Simulation summary

[PBEsol] monoclinic P21/c HfO2 co-doped with Y (3.12%) and V (3.12%) on the cation sublattice, stress-free, one quasi-random Hf30YVO64 cell: mean static permittivity (at fixed strain) = 19.9, lowest principal static permittivity (at fixed strain) = 15.7, middle principal static permittivity (at fixed strain) = 20.9, highest principal static permittivity (at fixed strain) = 23.0